Simulation summary

Q: What does r2SCAN give for amorphous B37Ni50Ta13 (remark: a learned potential made the glass)?
A: The density is 9.743 g/cm³, the mean bond length is 2.370 Å and the formation energy is -0.232 eV/atom.

Task: estimate the r2SCAN with HSE06's shift result for amorphous Ge36Se64 (remark: a learned potential made the glass; this method failed a lab check: Tauc gap, between like materials).
Answer: theoretical Tauc gap 1.45 eV

Q: What does r2SCAN give for amorphous Si0.86Al0.14O1.93 (remark: a learned potential made the glass)?
A: The static dielectric constant is 4.11.

Q: What does r2SCAN with HSE06's shift give for amorphous Si53Y30La17 oxide (remark: a learned potential made the glass)?
A: The refractive index at 633 nm is 1.753.